compound & space group & case & functional & result \\
\hline
In$_3$CuLa$_4$ & #25 & - & DFT (PBEsol) & average DOS within approximately ±0.2 eV of the Fermi level 1.051 states/eV per atom \\
η-Ti$_3$N$_2$ & - & under an applied pressure of 15 GPa & DFT (PBEsol) & average DOS within approximately ±0.2 eV of the Fermi level 0.479 states/eV per atom \\
Au$_6$PdCd & #139 & - & LAK & average DOS within approximately ±0.2 eV of the Fermi level 0.307 states/eV per atom \\
TiZrSi & #69 & - & DFT (PBEsol) & average DOS within approximately ±0.2 eV of the Fermi level 0.694 states/eV per atom; VRH shear modulus G 95.36 GPa; aggregate Young's modulus Y (VRH) 231.7 GPa; free-carrier plasma energy averaged over all directions 3.189 eV; mean ρ$_0$ × λ over crystal directions 16.49 10⁻¹⁶ Ω m²; Hill-averaged Poisson ratio 0.215 \\